Simulation summary

Compound, Space group, Method, Result
Mn6Co5Ge, Cmmm, r2SCAN, mean Bader charge (Mn) 0.46 e; mean Bader charge (Co) -0.42 e; mean Bader charge (Ge) -0.63 e
VTi2Zr, P4/mmm, r2SCAN, states at the Fermi level 1.05 per eV per atom
Mo3C2, R-3c, r2SCAN, bulk modulus 312 GPa
SnCs, I41/acd, r2SCAN, elastic constant (C11) 18.5 GPa; elastic constant (C12) 9.1 GPa; elastic constant (C13) 7.2 GPa; elastic constant (C33) 23.0 GPa; elastic constant (C44) 7.0 GPa; elastic constant (C66) 8.4 GPa
AuCuY2Ge2, P3m1, r2SCAN, resistivity times mean free path along worst axis 183 ×10⁻¹⁶ Ω m²
Ni4YbB, P6/mmm, r2SCAN, states at the Fermi level per eV per atom of its element (Yb 5d) 0.21; states at the Fermi level per eV per atom of its element (Yb 4f) 3.79; states at the Fermi level per eV per atom of its element (Ni 3d) 0.46; states at the Fermi level per eV per atom of its element (B 2p) 0.17
Pu3NpRb4O12, Immm, r2SCAN shifted to the HSE06 gap, refractive index at long wavelengths 2.19; electronic permittivity 4.79; refractive index at 589 nm 2.34; birefringence at long wavelengths 0.156; birefringence at 589 nm 0.276; onset of direct absorption at 1 per μm 2.73 eV
MgAl10O16, R3m, GW (G0W0 from r2SCAN), quasiparticle weight at valence top 0.81; quasiparticle weight at conduction bottom 0.86
Sr2MgPd4Ge3, P-4m2, r2SCAN, interband ε2 (0.5 eV) 76; interband ε2 (0.75 eV) 46; interband ε2 (1 eV) 28; interband ε2 (1.25 eV) 19; interband ε2 (1.5 eV) 17; interband ε2 (2 eV) 9.8
C6H12CaN4O9S2, P-1, r2SCAN with spin–orbit coupling, valence spin splitting 0.00 meV; valence spin splitting coefficient α 0.00 eV Å; conduction spin splitting 0.00 meV; conduction spin splitting coefficient α 0.00 eV Å
Ni10LaSi2, P4/nmm, r2SCAN, field gradient Vzz (La) 0.97 ×10²¹ V/m²; field gradient's asymmetry (La) 0.00; quadrupole coupling size (La) 4.85 MHz; highest NQR line (La) 1.04 MHz; field gradient Vzz (Si) -2.95 ×10²¹ V/m²; field gradient's asymmetry (Si) 0.28
C7H9NO4S, P-1, r2SCAN+rVV10, electron mass (at 5° from [10−1]) 2.0 m_e; electron mass (at 9° from [101]) 3.5 m_e; electron mass (at 9° from the normal to the ac plane) 15 m_e